formula & space group & system & theory & remark & result & experiment \\
\hline
CoPt$_3$ & Pm$\bar{3}$m & (110) in-plane biaxial strain of +1% & vdW-DF-cx & - & D(E) averaged from about 0.2 eV below to about 0.2 eV above E$_F$ 1.472 states/eV per atom; mean Fermi velocity ⟨v$_F$⟩ 3.123 10⁵ m/s; spin polarization near E$_F$ -41.84 %; maximum local spin moment 1.908 Bohr magnetons; energy difference ΔE with respect to the unstrained lattice 3.660 meV per atom; average of the two in-plane principal stresses (tension taken as positive) 4.149 GPa & unstrained CoPt3 (L1_2 ordered, Pm-3m): ordered moment = 1.64 μB (for Co, bulk, chemically ordered, polarized neutron scattering) \\
Mo$_2$Si & P$\bar{6}$2m & - & GGA-PBEsol & - & D(E) averaged from about 0.2 eV below to about 0.2 eV above E$_F$ 0.619 states/eV per atom & - \\
Pt2AuCu2Pd3 & C2/m & +3.6% uniaxial strain along [010] & r²SCAN & - & D(E) averaged from about 0.2 eV below to about 0.2 eV above E$_F$ 0.736 states/eV per atom; energy difference ΔE with respect to the unstrained lattice 6.420 meV per atom; axial stress under uniaxial loading (tensile positive) 4.225 GPa & - \\
ordered VSe$_{1.5}$Te$_{0.5}$ & R3m & - & MN15-L & - & D(E) averaged from about 0.2 eV below to about 0.2 eV above E$_F$ 0.253 states/eV per atom; spin polarization near E$_F$ 64.06 %; maximum local spin moment 1.623 Bohr magnetons & - \\
In$_2$Ga$_2$Bi$_2$AsSb & C2 & - & GGA-PBEsol & - & D(E) averaged from about 0.2 eV below to about 0.2 eV above E$_F$ 0.056 states/eV per atom & - \\
Y$_2$NiZn & P2$_1$/m & under uniaxial strain of +1.6% in the [001] direction, other dimensions fixed & r²SCAN & - & D(E) averaged from about 0.2 eV below to about 0.2 eV above E$_F$ 0.862 states/eV per atom; energy difference ΔE with respect to the unstrained lattice 1.003 meV per atom; axial stress under uniaxial loading (tensile positive) 1.059 GPa & - \\
manganese tetraboride & Immm & (001) in-plane biaxial strain of +1% & GGA-PBEsol & - & D(E) averaged from about 0.2 eV below to about 0.2 eV above E$_F$ 0.156 states/eV per atom; spin polarization near E$_F$ -14.79 %; maximum local spin moment 0.562 Bohr magnetons; energy difference ΔE with respect to the unstrained lattice 2.413 meV per atom; average of the two in-plane principal stresses (tension taken as positive) 6.479 GPa & - \\
ZrNi2Si2 & I4/mmm & - & GGA-PBEsol & - & D(E) averaged from about 0.2 eV below to about 0.2 eV above E$_F$ 0.594 states/eV per atom; G$_{Hill}$ 87.64 GPa; polycrystalline Young's modulus (Hill) 227.1 GPa; elastic constant C$_{11}$ 276.1 GPa; elastic constant C$_{12}$ 113.3 GPa; elastic constant C$_{13}$ 150.8 GPa & - \\
Ga$_2$AlAs$_3$ & F222 & - & r²SCAN-L & - & D(E) averaged from about 0.2 eV below to about 0.2 eV above E$_F$ 0.347 states/eV per atom & - \\
β-Cr2N & P-31m & - & WC & - & D(E) averaged from about 0.2 eV below to about 0.2 eV above E$_F$ 1.055 states/eV per atom & - \\
Ta6FeAlGa & P-6 & +0.5% uniaxial strain along [0001] & GGA-PBEsol & - & D(E) averaged from about 0.2 eV below to about 0.2 eV above E$_F$ 0.600 states/eV per atom; energy difference ΔE with respect to the unstrained lattice 0.142 meV per atom; axial stress under uniaxial loading (tensile positive) 0.614 GPa & - \\
Re3S3SeTe2 & Cm & - & LDA & - & D(E) averaged from about 0.2 eV below to about 0.2 eV above E$_F$ 0.423 states/eV per atom; spin polarization near E$_F$ 0.95 %; maximum local spin moment 0.338 Bohr magnetons & - \\
HfTa$_2$Se$_4$ & C2/m & using the TiTa$_2$Se$_4$ cell parameters & GGA-PBEsol & - & D(E) averaged from about 0.2 eV below to about 0.2 eV above E$_F$ 0.615 states/eV per atom & - \\
CaCo2Si2 & I4/mmm & - & LDA & - & D(E) averaged from about 0.2 eV below to about 0.2 eV above E$_F$ 0.445 states/eV per atom & - \\
Fe$_{5}$Si$_{3}$U & No. 123 & - & GGA-PBEsol & doubtful & D(E) averaged from about 0.2 eV below to about 0.2 eV above E$_F$ 0.953 states/eV per atom; spin polarization near E$_F$ -39.44 %; G$_{Hill}$ 124.2 GPa; polycrystalline Young's modulus (Hill) 310.4 GPa; elastic constant C$_{11}$ 358.6 GPa; elastic constant C$_{12}$ 110.5 GPa & - \\
ZrIrNiSn & R3m & +1.2% [11$\bar{2}$0] uniaxial strain & TASK & - & D(E) averaged from about 0.2 eV below to about 0.2 eV above E$_F$ 0.685 states/eV per atom; mean Fermi velocity ⟨v$_F$⟩ 3.457 10⁵ m/s & - \\
Mg$_7$Tl & P$\bar{6}$m2 & - & vdW-DF2 & - & D(E) averaged from about 0.2 eV below to about 0.2 eV above E$_F$ 0.424 states/eV per atom & - \\
WPd3Cu2 & P4/mmm & -2% biaxial strain in the (001) plane & GGA-PBEsol & - & D(E) averaged from about 0.2 eV below to about 0.2 eV above E$_F$ 0.610 states/eV per atom; average of the two in-plane principal stresses (tension taken as positive) -4.947 GPa & - \\
MnFeGe$_2$ & P4/mmm & using the MnFeSi$_2$ cell parameters & OFR2 & - & D(E) averaged from about 0.2 eV below to about 0.2 eV above E$_F$ 0.650 states/eV per atom; mean Fermi velocity ⟨v$_F$⟩ 3.427 10⁵ m/s; spin polarization near E$_F$ -44.54 %; maximum local spin moment 0.548 Bohr magnetons & - \\
HfTiS$_2$Se$_2$ & P2/m & - & LDA & - & D(E) averaged from about 0.2 eV below to about 0.2 eV above E$_F$ 0.133 states/eV per atom & - \\
W$_3$Mo$_2$Ru$_3$ & Pm & - & GGA-PBEsol & - & D(E) averaged from about 0.2 eV below to about 0.2 eV above E$_F$ 0.992 states/eV per atom & - \\
Rh$_4$Ir$_2$In$_2$BC & I4/mmm & - & rMGGAC & - & D(E) averaged from about 0.2 eV below to about 0.2 eV above E$_F$ 0.514 states/eV per atom & - \\
B2 CoFe & Pm-3m & +1.6% uniaxial strain along [001] & WC & - & D(E) averaged from about 0.2 eV below to about 0.2 eV above E$_F$ 0.818 states/eV per atom; mean Fermi velocity ⟨v$_F$⟩ 3.653 10⁵ m/s; spin polarization near E$_F$ -61.62 %; maximum local spin moment 2.737 Bohr magnetons & unstrained CoFe (Pm-3m): ordered moment = 2.9 μB (for Fe, ordered alloy, neutron diffraction and magnetometer) \\
LaAlO & P4/nmm & - & LDA & - & D(E) averaged from about 0.2 eV below to about 0.2 eV above E$_F$ 0.561 states/eV per atom & - \\